Computed values

Si(100)-(2×1) with Cl-saturated dimers (1 Cl on each dimer Si), one impact of a neutral 25 eV He atom, normal incidence, impact parameter 1.91 Å to Si (1.2 Å below the top) and 0.14 Å to another Si (2.5 Å below the top), slab at 0 K / r2SCAN molecular dynamics (remark: not checked against measurements; the pseudopotentials make the closest collision's repulsion too low; one trajectory, not a mean) / final kinetic energy of the scattered He atom 15.20 eV / He energy retention on reflection 60.8 %